DFT results

| compound | functional | nearest surface Ir distance from adsorbate C [angstrom] | r(C–C) within the adsorbate [angstrom] | carbon–hydrogen bond length in the adsorbate [angstrom] |
|---|---|---|---|---|
| CH$_2$C adsorbed on the Ir(100) surface | rev-vdW-DF2 | 2.15 | 1.43 | 1.09 |